DFT results

## V₂TaSiC₄ (space group P3m1), (101̄0) biaxial strain, ε = +1%
DFT-r2SCAN results
min. optical phonon freq. at Γ (imag. as negative): 78.61 cm-1

## Hf₂S (space group P6₃/mmc), (101̄0) biaxial strain, ε = -1.2%
MACE-MPA-0 (machine-learned potential) results
min. optical phonon freq. at Γ (imag. as negative): 60.72 cm-1

## SiGeO4 (space group Cc), +1.6% biaxial strain in the (001) plane, other dimensions held
DFT-r2SCAN results
min. optical phonon freq. at Γ (imag. as negative): 32.38 cm-1
relative permittivity εr (electronic contribution, averaged over directions): 2.310
isotropically averaged refractive index n(λ → ∞): 1.520

## AlSnNaF₆ (space group P1)
DFT-PBEsol results
min. optical phonon freq. at Γ (imag. as negative): 66.77 cm-1
relative permittivity εr (electronic contribution, averaged over directions): 2.444
isotropically averaged refractive index n(λ → ∞): 1.563

## In₃Sc₆CdMg₂ (space group C2/m)
PET-MAD-S 1.6 (machine-learned potential) results
min. optical phonon freq. at Γ (imag. as negative): 49.73 cm-1

## BiBa₄As₃O₁₀ (space group P1), at the lattice parameters of Ba₄BiSb₃O₁₀
DFT-r2SCAN results
min. optical phonon freq. at Γ (imag. as negative): 39.59 cm-1
relative permittivity εr (electronic contribution, averaged over directions): 3.988
isotropically averaged refractive index n(λ → ∞): 1.997

## BiNa₅F₈ (space group C2/m), at the lattice parameters of Ag₅BiF₈
DFT-r2SCAN results
min. optical phonon freq. at Γ (imag. as negative): -48.82 cm-1
relative permittivity εr (electronic contribution, averaged over directions): 1.984
isotropically averaged refractive index n(λ → ∞): 1.408

## Rh₃ScY₂ (space group P4/mmm)
DFT-PBEsol results
min. optical phonon freq. at Γ (imag. as negative): 73.16 cm-1
phonon resistivity ρph perpendicular to c at room temperature: 5.621 μΩ·cm
phonon resistivity ρph parallel to c at room temperature: 5.558 μΩ·cm
electron-phonon mass enhancement parameter λ: 0.111
electronic mean free path at room temperature: 26.53 nm

## NiMo (space group P4/mmm)
DFT-r2SCAN results
min. optical phonon freq. at Γ (imag. as negative): 179.9 cm-1
phonon resistivity ρph perpendicular to c at room temperature: 14.79 μΩ·cm
phonon resistivity ρph parallel to c at room temperature: 19.93 μΩ·cm
electron-phonon mass enhancement parameter λ: 0.701
electronic mean free path at room temperature: 4.571 nm

## GeAsSe (space group Pnna)
rVV10 results
min. optical phonon freq. at Γ (imag. as negative): 25.02 cm-1

## TiHgCu₂S₄ (space group I4̄2m)
DFT-HSE06 results
min. optical phonon freq. at Γ (imag. as negative): 45.16 cm-1

## Al2Sn2Se3S (space group Fmm2), -1.5% uniaxial strain along [010]
PET-OMat-S (machine-learned potential) results
min. optical phonon freq. at Γ (imag. as negative): 41.47 cm-1

## Rh₂HfSc (space group Fm3̄m)
DFT-HSE06 results
min. optical phonon freq. at Γ (imag. as negative): 121.6 cm-1

## ordered GaP₀.₂₅As₀.₂₅Sb₀.₅ (space group Pmm2)
DFT-r2SCAN results
min. optical phonon freq. at Γ (imag. as negative): 59.35 cm-1

## AuAgCs₆O₂ (space group P6̄m2)
DFT-HSE06 results
min. optical phonon freq. at Γ (imag. as negative): 14.88 cm-1

## Cu2ZnSiSSe3 (space group Cm), -0.8% biaxial strain in the (001) plane
PBE0 results
min. optical phonon freq. at Γ (imag. as negative): 68.64 cm-1

## ordered Sr₀.₅Ca₀.₅AlSiO₄F (space group C2), (010) biaxial strain, ε = -0.75%
DFT-PBEsol results
min. optical phonon freq. at Γ (imag. as negative): 66.80 cm-1
relative permittivity εr (electronic contribution, averaged over directions): 2.984
isotropically averaged refractive index n(λ → ∞): 1.727

## ZnCoSr₂O₂Se₂ (space group P3m1)
DFT-r2SCAN results
remark: not the ground state
min. optical phonon freq. at Γ (imag. as negative): 58.05 cm-1

## TiCu₂Br₆ (space group R3̄)
rVV10 results
min. optical phonon freq. at Γ (imag. as negative): 43.34 cm-1

## La₄Te₃SeS₃ (space group C2), at the lattice parameters of Y₄Te₃SeS₃
DFT-r2SCAN results
min. optical phonon freq. at Γ (imag. as negative): -44.81 cm-1
relative permittivity εr (electronic contribution, averaged over directions): 7.759
isotropically averaged refractive index n(λ → ∞): 2.786

## ordered FrTlI₁.₅Br₀.₅ (space group Pm), uniaxial strain ε = +2% along [001]
DFT-r2SCAN results
min. optical phonon freq. at Γ (imag. as negative): 14.31 cm-1

## ZnHfMg (space group P4/nmm)
DFT-HSE06 results
min. optical phonon freq. at Γ (imag. as negative): 91.26 cm-1

## Sn₂NiInPd (space group P3m1)
HISS results
min. optical phonon freq. at Γ (imag. as negative): 59.21 cm-1

## GaHf₂C (space group R3̄m), uniaxial strain ε = -0.75% along [112̄0]
DFT-PBEsol results
min. optical phonon freq. at Γ (imag. as negative): 117.2 cm-1